Formula, Space group, System, Functional, Remark, Result
gas-phase reaction Al(CH3CH(CH2)CH3)F2 → Al(CH3)F2 + CH3CHCH2, -, -, ωB97M(2)//PBE0-D3(BJ), the same calculation in ωB97M-V missed its lab check, reaction enthalpy at 298 K 81.0 kJ/mol
gaseous SiMe3(nPr), -, name: trimethyl(propyl)silane, ωB97M-V without VV10//ωB97X-D3(BJ), not checked against measurements, mean static electronic polarizability 15.3 Å³
monoclinic HfO2, P21/c, "F on O's site next to interstitial H, on the O site with 3 Hf neighbours at a mean 2.08 Å, net spin 1 μB at charge +1 and 0 μB at charge 0, in a metastable form at charge +1", DD-r2SCAN + one-dimensional multiphonon theory with HSE06 coupling, "one charge is never the lowest (negative U); one vibration describes it poorly; other routes probably dominate; depends on where the coupling is taken; such values missed their lab check badly, and real capture can be far faster", direct multiphonon capture cross-section at 300 K (electron capture at charge +1) 3.3e-17 cm²
the gas-phase dissociation Hacnac → CH3C(O)CHC(CH3)NH + CH3, -, parent molecule: 4-methylamino-3-penten-2-one, CCSD(T)//ωB97X-D3(BJ), not checked against measurements, bond dissociation energy at 0 K 3.30 eV
"Ir(111), with a quarter layer of O in fcc hollows (2×2)", -, "Cl atom (bonded to Mo, and to Ir of the surface; one of 2 alike) of intact adsorbed MoO2Cl2, coverage 0.98 per nm²", r2SCAN ΔSCF on r2SCAN+rVV10 geometries, "its lab check passed, but had no case like this; a bond of the surface opens", "core-level Cl 2p3/2 binding energy (from the Fermi level, calibrated to one measured line) 198.30 eV"
α-cristobalite SiO2(101) with 4.9 single silanols per nm², -, "etch step (*O)3Si(CF3) + HCl(g) → (*O)3SiCl + CHF3(g) (HCl replacing CF3), 1.63 nm² cell", RPBE//r2SCAN+rVV10, not checked against measurements, "adsorption energy before reaction (negative if bound) -0.01 eV; reaction energy (from the separated reactants to the separated products) -1.37 eV; reaction energy (from the separated reactants to the adsorbed products, before desorption) -1.40 eV; desorption energy of the gaseous product 0.03 eV"
hydroxyl-terminated α-Al2O3(0001) at a bridging OH coverage of 15.3 nm⁻², -, "F atom (bonded to Al; one of 3 alike) of intact adsorbed AlF3, surface coverage 0.73 nm⁻²", r2SCAN+rVV10, -, bond length F-Al 1.67 Å; height above the adsorbate-free surface's top heavy atom 2.4 Å
Ta3N5 with an amorphous structure, -, "reaction Ta-N + HF → Ta-F + H-N of one molecule with one Ta-N bond, at one 1.91 Å bond picked for a low product, with the attacked Ta bonded to 4 N, and the leaving N to 3 Ta at angles of 109° and 133° to the bond, in the product", r2SCAN+rVV10, a learned potential made the glass; other bonds change too; the molecule splits at another bond first; the attacked bond doesn't fully break, distance from the attacked Ta to the leaving N 1.97 Å; distance from the attacked Ta to the molecule's F 2.19 Å; distance from the molecule's F to the transferred H 2.95 Å; distance from the leaving N to the transferred H 1.06 Å
the L12 Al3Sc(111) / 8.1 H atoms per nm² / L12 Al3Sc(111) junction, -, "listed from the bottom up, close-packed rows parallel, the two leads aligned", r2SCAN, an idealized interface; a lower structure may exist, mean Bader charge of the interlayer's H atoms -0.98 e; shortest H-Al distance 1.80 Å; shortest H-Sc distance 1.86 Å
a-InZnO (In:Zn = 5:1), -, "In atom (bonded to 5 O; 3.08 Å from the defect) at an O vacancy (charge 0; the missing O was bonded to 3 In; nearest metals In at 1.9 Å, In at 2.5 Å, In at 2.5 Å, In at 3.1 Å and In at 3.3 Å)", r2SCAN, "such values missed their lab check, which had only other elements; a learned potential made the glass; it may ionize in a larger cell", quadrupole coupling C_Q of ¹¹⁵In 210 MHz; field-gradient asymmetry η 0.39
atomic Br adlayer on Al-terminated Al3Ta(110), -, 1.4 nm² surface supercell, rev-vdW-DF2, "not checked against measurements; the surface itself rearranges; may be far too high, as forms that rebuild the surface were set aside", "mean formation energy per adsorbate (7.9 per nm², against Br2(g)) -1.91 eV; mean formation energy per adsorbate (8.6 per nm², against Br2(g)) -1.82 eV; mean formation energy per adsorbate (10.0 per nm², against Br2(g)) -1.65 eV"
a (001) superlattice of rock-salt SrO and BaO, -, "2 and 1 cation planes in turn, stress-free", r2SCAN+rVV10, not checked against measurements, energy relative to 0.667 rock-salt SrO + 0.333 rock-salt BaO 73.3 meV per formula unit
bare amorphous InGaZnO4, -, "Zr atom (bonded to 4 Cl, and to 2 O of the surface) of intact adsorbed ZrCl4, coverage 0.86 per nm²", r2SCAN ΔSCF on r2SCAN+rVV10 geometries, "its lab check passed, but had no case like this; one small patch, and a learned potential made the glass; its calibration, in a metal, may not carry over; less sure for a transition metal in a compound", "core-level Zr 3d5/2 binding energy (from the vacuum level of the adsorbate-free surface, calibrated to one measured line) 188.36 eV"
Cu2O(100) with 5.6 bridging OH/nm² (model of native copper oxide), -, "reaction Ru(tmm)(CO)3 → Ru(tmm)(CO)2* + CO (Ru(tmm)(CO)3 = tricarbonyl(trimethylenemethane)ruthenium) at a full inhibitor layer of ethanol (bound by EtOH + OH* → C2H5O* + H2O; 5.6 per nm²), less one molecule per cell,, 1.43 nm² surface unit cell", r2SCAN+rVV10, not checked against measurements, "transition-state energy (relative to the separated reactants) 1.65 eV; activation barrier (from the adsorbed state) 2.29 eV; shift of the transition-state energy by the inhibitor (inhibited less uninhibited surface, each at its best site) 1.19 eV; reaction energy (from the separated reactants to the adsorbed products) 0.49 eV; reaction energy (from the separated reactants to the separated products) 1.90 eV"
amorphous Si3N4 with surface densities of 4.3 NH2 and 4.3 NH per nm², -, "reaction N-H* + HfCl4 → N-HfCl3* + HCl at a full inhibitor layer of acetic acid (bound by AcOH + NH2* → C2H3O2* + NH3; 4.3 per nm²), 1.16 nm² surface unit cell", HSE06-D3(BJ)//r2SCAN+rVV10, not checked against measurements; its edge-sharing tetrahedra may be unusually reactive; one patch of a glass that a learned potential made; the slab has a lower form, "transition-state energy (relative to the separated reactants) 0.30 eV; activation barrier (from the adsorbed state) 2.12 eV; shift of the transition-state energy by the inhibitor (inhibited less uninhibited surface, each at its best site) 1.80 eV; reaction energy (from the separated reactants to the adsorbed products) 0.25 eV; reaction energy (from the separated reactants to the separated products) 0.27 eV"
wurtzite GaN with Sc on 41.7% of the cation sites, -, "(0001) film at +1% biaxial strain, one quasi-random Ga28Sc20N48 cell", LDA, not checked against measurements, electromechanical coupling kt² 22.8 %
gas-phase dissociation BHEt⁻ → BH + C2H5⁻, -, -, ωB97M-V//ωB97X-D3(BJ), not checked against measurements; a ground state's spin is unsure, dissociation energy at 0 K 3.83 eV
gallium-I, -, r2SCAN-optimized geometry with lattice parameters a < c < b, r2SCAN + SOC, -, mean Fermi velocity 12.6 ×10⁵ m/s
amorphous In-Ga oxide (In:Ga = 1:2), -, "O atom (bonded to 2 In and 2 Ga at 1.88 to 2.39 Å), defect-free, quenched sample 1", r2SCAN, such values missed their lab check; a learned potential made the glass, quadrupole coupling C_Q of ¹⁷O -2.74 MHz; field-gradient asymmetry η 0.39
*SiCl2F2 → *SiCl2F + *F on CoSi2(111) (Si-terminated), -, -, optB88-vdW//rev-vdW-DF2, the same calculation in rev-vdW-DF2 missed its lab check, activation barrier from the adsorbed reactant 1.14 eV; energy of the transition state relative to the gas-phase reactant 0.72 eV
the gas-phase dissociative ionization e⁻ + MePO3H2 → CH2P(O)(OH)2 + H⁺ + 2 e⁻, -, parent molecule: methylphosphonic acid, r2SCAN-D4//ωB97X-D3(BJ), not checked against measurements, thermochemical threshold energy at 0 K 17.80 eV
NiSi (nickel monosilicide), #62, "suspended (010)-oriented film, 1.84 nm in thickness,, 11 atomic planes, ordered array of 3.5 N adatoms per nm² on the upper surface, at 300 K, current flow in the [001] direction", RPBE on rescaled r2SCAN geometries, not checked against measurements, ballistic conductance per width 7.88 G₀/nm; ballistic conductance per cross-sectional area 0.327 ×10¹⁵ S/m²; ratio to the bulk's ballistic conductance per area 0.668; ratio to the bulk's conductivity (at the same constant relaxation time) 0.416; ratio to the clean film's ballistic conductance (along the same crystal direction) 0.778
bilayer of H-MoSTe (S-Mo-Te from the bottom) on WSe2 midway between AbA BaB and AbA CbC stacking, -, "registry given bottom first, anions in caps, strained to a shared lattice constant a", LDA, not checked against measurements, energy relative to AbA BaB stacking 24.63 meV per unit cell; interlayer spacing between the facing atomic planes 3.088 Å; electrostatic potential step (vacuum above minus below) 1282.5 mV
bixbyite indium oxide, #206, "missing O atom (V(O)), μ_tot(q = +2) = 0 μB, μ_tot(q = +1) = 1 μB", r2SCAN, one charge would lose its carrier to a band; the host also self-traps holes; such energies were too low in their lab check, vertical emission energy if radiative (hole capture at charge +1) 1.27 eV